crystal	case	functional	remark	d_min(C–C) [angstrom]	longest C–C bond length [angstrom]	internuclear distance of the carbon-oxygen bond [angstrom]	vertical position with respect to the top non-H surface atom prior to adsorption [angstrom]
am-SiO2 with a surface concentration of 4.1 Si-CH3 moieties per nm²	C atom (in C11H20O2; bonded to 2 C and O) of reacted 2,2,6,6-tetramethyl-3,5-heptanedione (enol) (turned into C12H23O2 (with CH3 from the slab, on Si)), coverage 0.34 per nm²	r²SCAN+rVV10	one small patch, and a learned potential made the glass; other products may be lower	1.34	1.51	1.36	-0.1